Calculated properties

zinc-blende GaAs [F-43m, cubic], Li interstitial paired with a Mg dopant on a Ga site (Li(i)–Mg(Ga)), charge 0, atom: Li with 4 As at 2.48 to 2.51 Å, 1 Mg at 2.89 Å and 5 Ga at 2.89 to 2.92 Å, part of the defect by PBEsol ΔSCF on r2SCAN geometries (remark: such values missed their lab check, which had only other elements; one k-point can split like atoms by about 0.3 eV; less sure, as charge may have moved towards the hole) → Li 1s BE shift referenced to the lithium-on-gallium defect with charge -2 2.43 eV
Rh_Ta defect at a depth of 3.3 Å in N-terminated ε-TaN(10-11) by BEEF-vdW on rescaled rev-vdW-DF2 geometries (remark: the same calculation in rev-vdW-DF2 missed its lab check on pure metals) → ΔE_sub (Rh from Rh(s), Ta to Ta(s)) 3.00 eV
Hf(NH2)F2(ad) → Hf(HF)(NH)F(ad) on HfN(100) (Hf/N-terminated) by harmonic transition-state theory on optB88-vdW//rev-vdW-DF2 (remark: the same calculation in rev-vdW-DF2 missed its lab check on barriers; no saddle, and the path may rise further) → lg(k_fwd/s⁻¹) at 200 °C -14.7, lg(k_fwd/s⁻¹) at 300 °C -9.7, lg(k_fwd/s⁻¹) at 400 °C -6.1, log10 of the reverse rate coefficient in s⁻¹ at 300 °C 8.1
alpha-Al2O3 [R-3c], C on O's site by r²SCAN (remark: the spin is unsure) → m_loc(C), q = +5, PAW-sphere projection 0.37 μB
fluorinated m-HfO2(001) with 7.6 bridging F/nm², Cl atom (bonded to Ti; Cl-Ti 2.19 Å) of intact adsorbed TiCl4, adsorption density 0.95 nm⁻² by PBEsol ΔSCF on r2SCAN+rVV10 geometries (remark: not checked against measurements; one of several forms of this termination; the surface is metastable, as it has a lower form) → ΔBE(Cl 2p3/2) vs. Cl bonded to Ti in TiCl4(g) -1.66 eV
reaction Ru(chd)(CO)3* → Ru(chd)(CO)2* + CO* on Ru(10-15) precovered with 11.8 H per nm², 1.69 nm² cell, chd: 1,3-cyclohexadiene by harmonic transition-state theory on rev-vdW-DF2 (remark: this method missed its lab check on clean surfaces' barriers; no saddle, as the path falls straight to the products; may be too fast, as any rise to the separated fragments isn't counted) → log10 of the reactive sticking coefficient at 300 °C, neglecting site blocking by the layer 0.0
Si2N2O on Si(001), N atom (bonded to 3 Si at 1.69 to 1.83 Å; 3.5 Å from the defect's centre; 0.3 Å into the Si from the interface) at an N vacancy (charge +1; 3.2 Å into the amorphous Si2N2O from the interface) in a stack by HSE06 ΔSCF (remark: atoms' shifts narrowly missed their lab check; one small model of the interface; includes this model's interface dipole) → N 1s XPS peak shift toward higher binding energy from the average position inside the amorphous Si2N2O before the defect is introduced 0.67 eV
heavily doped GaP (F-43m) with 3.12% substitution of P by S ([S] = 7.7×10²⁰ cm⁻³), neutral dopants in a periodic supercell, undoped r2SCAN lattice parameters, without SOC by r²SCAN (remark: the same calculation in HSE06 missed its lab check) → electron effective mass from the plasma frequency (undoped host, rigid bands, same n) 0.420 m0, unscreened free-carrier plasma energy from rigid filling of the undoped host's conduction bands to the same electron concentration 1.59 eV
reaction HI* → H* + I* on Rh(111) precovered with 1.9 (Cp) per nm², A = 1.57 nm² by harmonic transition-state theory on rev-vdW-DF2 (remark: this method missed its lab check on clean surfaces' barriers; the saddle is mainly another motion than the bond's breaking) → lg(k_fwd/s⁻¹) at 200 °C 12.2, lg(k_fwd/s⁻¹) at 300 °C 12.3, lg(k_fwd/s⁻¹) at 400 °C 12.3, base-10 logarithm of the per-site reverse rate constant in s⁻¹ at 300 °C and unit coverages -4.9
gaseous Zr(OMe)4(OH2), name: aquatetramethoxozirconium by G0W0@ωB97X-D3(BJ)//ωB97X-D3(BJ) (remark: not checked against measurements) → binding energy of occupied level 13, counted from the highest, with levels of like energy grouped 19.3 eV, binding energy of occupied level 14, counted from the highest, with levels of like energy grouped 21.5 eV, binding energy of occupied level 15, counted from the highest, with levels of like energy grouped 29.5 eV, binding energy of occupied level 16, counted from the highest, with levels of like energy grouped 32.9 eV, binding energy of occupied level 17, counted from the highest, with levels of like energy grouped 37.0 eV
amorphous In-Ga oxide (In:Ga = 1:2), O atom (bonded to 1 In and 2 Ga; 3.48 Å from the defect) (the higher in coupling of 2 such) at an O vacancy (charge 0; the missing O was bonded to 3 Ga; nearest metals Ga at 1.6 Å, Ga at 2.0 Å, Ga at 2.1 Å, In at 3.3 Å and Ga at 3.4 Å) by r²SCAN (remark: such values missed their lab check; a learned potential made the glass; includes a lasting rearrangement of the glass) → ¹⁷O quadrupole coupling constant (C_Q) 4.23 MHz, electric field gradient asymmetry parameter 0.86
α-quartz SiO2(0001) at an F density of 9.7 per nm², etch step (*O)2SiF2 + Cl2(g) → (*O)SiClF2 + *OCl (Cl2 breaking the Si-O back bond), cell area 1.44 nm² by r2SCAN+rVV10 → interatomic Si-Cl distance in the activated complex (bond made by the reaction) 2.69 Å, interatomic O-Cl distance in the activated complex (bond made by the reaction) 1.89 Å, Cl–Cl distance at the saddle point, bond broken by the reaction 2.28 Å, Si-O separation at the saddle point (bond broken in the reaction) 3.01 Å, lower bound on the barrier's imaginary frequency along the reaction coordinate at the transition state 101 1/cm
substitutional F on one S site with an adjacent S vacancy on the opposite side of free-standing monolayer 2H-WS2 by r2SCAN+rVV10 → stable charge state at midgap Fermi level 0.00 e
oxidative reaction between the ClO⁻ ion and the Si–H bond of Si(SiH3)F2–H (a molecular model of silicon) in aqueous medium, 3 additional explicit water molecules, 1 M etchant, stepwise oxidation by ωB97M-V/SMD//B3LYP-D4 (remark: this method missed its lab check; no saddle was found, so a constrained structure stands in for it) → activation free energy from the separated reactants to the first transition state (Si–O bond formation) at 25 °C 33.8 kJ mol⁻¹
amorphous In-Zn oxide (In:Zn = 1:5), In atom (bonded to 6 O; 3.84 Å from the defect) at interstitial H (charge +1; as a hydroxyl; nearest metals Zn at 2.4 Å, Zn at 2.4 Å, Zn at 2.5 Å, Zn at 2.6 Å and Zn at 2.7 Å) by HSE06 on r2SCAN geometries (remark: such values missed their lab check, which had only other elements; a learned potential made the glass; includes a lasting rearrangement of the glass) → C_Q (e²qQ/h) of ¹¹⁵In 85 MHz
Te-doped InN (P63mc, 1.39% of N sites substituted, 4.5×10²⁰ cm⁻³), periodic dopants in charge state q = 0, undoped lattice parameters from r2SCAN by r²SCAN (remark: not checked against measurements) → Δ(E_F − E_CBM) on switching on spin-orbit coupling for the pristine host in the rigid-band approximation (RBA) at the same n-type carrier density -0.003 eV
Nd/Al co-doped CaTiO3 perovskite (4 Nd replacing Ca and 4 Al replacing Ti per 8 f.u.), one SQS supercell relaxed to zero stress, P1 symmetry by r2SCAN+rVV10 (remark: not checked against measurements) → average Ca bond length 2.516 Å, minimum Ca bond distance d_min 2.360 Å, effective coordination number (ECN) of calcium 8.5, largest deviation of Ca from its ideal lattice site 0.24 Å, average Nd bond length 2.538 Å, minimum Nd bond distance d_min 2.367 Å
reaction cyclo[CH2CHCHCHCHCH]* → C6H6* + H* on Si/Ti-terminated C54-TiSi2(131) (axes a < b < c) by rev-vdW-DF2 → breaking C-H bond distance at the TS 1.23 Å, rigid-slab imaginary frequency at the first-order saddle point, given as a positive number 290 1/cm, net atomic Bader charges summed over the adsorbate in the transition state -0.48 e, ZPE correction to E_a,fwd -0.10 eV
near-interfacial V_O center in the Al2O3 (amorphous)/β-Ga2O3(-201) stack, at a depth of 3.1 Å in amorphous Al2O3 from interface 1, 3-fold coordinated by Al by r²SCAN (remark: one site in one model; shallow levels aren't counted; a lower structure may be missing) → stable charge across the gap of β-Ga2O3 2 e
V_O plus 2 N replacing 2 neighboring O, near the a-Al2O3/a-InGaZnO4 heterointerface, at a depth of 0.2 Å in amorphous InGaZnO4 from interface 1 by HSE (remark: one site in one model; involves a charge at which two N have bonded as N2 or its anion; the defect moves or rebonds away from this site) → max. Hirshfeld spin per atom (N, q = +3) 0.59 μB
CuAu-type InGaAs2, Cr dopant on a Ga site (Cr(Ga)), total magnetization (μB): 3 for q = 0, 4 for q = -1 by HSE → acceptor ionization energy (-/0) 0.39 eV, (-/0) CTL below the CBM 0.24 eV
initially bare Ag(100), after adsorbing 12.0 O per nm², reaction 1/2 O2(g) → O(surface), 1.33 nm² cell by rev-vdW-DF2//r2SCAN+rVV10 (remark: r2SCAN+rVV10 missed its lab check; a rebuilt layer, which a real surface needn't reach) → integral reaction energy at this coverage, averaged from zero coverage -0.46 eV, average ΔE of reaction over the coverage range from 9.0 per nm² to the present coverage -0.10 eV
Nb segregant at the Ti-terminated Rh(111)/TiN(111) coincidence interface, one solute atom per 1.00 nm², with TiN strained -0.4% and -0.4% to fit a 16:13 surface-cell match at 13.9° rotation by RPBE (remark: the same calculation in r2SCAN missed its lab check; an idealized interface, with no sites tried inside the TiN; the conductor would break within itself first) → Rice-Wang embrittlement energy per solute atom, signed negative for embrittlers and positive for cohesion enhancers, solute ending up on the Rh fracture surface -0.43 eV
C on Si's site with added H near the SiO2/4H-SiC(11-20) interface, 2.3 Å into the 4H-SiC from interface 1 by HISS (remark: one site in one model; its depth differs with its charge; the same calculation in HSE06 missed its lab check) → defect level (+1/0) above E_V of 4H-SiC 1.53 eV